Simulation summary

With HSE06, we obtain for ordered Cs0.5Na0.5InO (Cm, No. 8) a theoretical band gap of 1.20 eV.

With PBEsol+D3(BJ), we obtain for ordered K2S0.5Se0.5 (P4/mmm, No. 123) a theoretical band gap of 2.35 eV.

With HSE06, we obtain for GaPOS3 (P1) (-2.4% uniaxial strain along [001]) a theoretical band gap of 4.10 eV.

Calculations on zinc blende CdS (+1% uniaxial strain along [001], other dimensions held) with r2SCAN50 yield a theoretical band gap of 4.55 eV. When unstrained CdS (sphalerite, F-43m) is measured, the band gap is 2.4 eV.